{"compound": "m-ZrO2(-111) hydroxylated with 4.5 bridging OH nm⁻²", "system": "MoO2Cl2 adsorbed on a full inhibitor layer of acetylacetone (enol) (bound by Hacac + OH* → C5H7O2* + H2O; 3.0 per nm²), less one molecule per cell,, 1.33 nm² cell", "method": "r2SCAN+rVV10", "remark": "the reference layer relaxed to a lower form", "closest approach of the molecule's Cl to any surface Zr atom [angstrom]": 3.03, "shortest distance from the molecule's Mo to an inhibitor's O [angstrom]": 2.51, "closest approach of the molecule's Mo to any surface O atom [angstrom]": 2.20, "precursor Mo height relative to the top of the undisturbed layer (highest heavy atom) [angstrom]": -1.4, "net QTAIM (Bader) charge of the adsorbed species [e]": -0.13}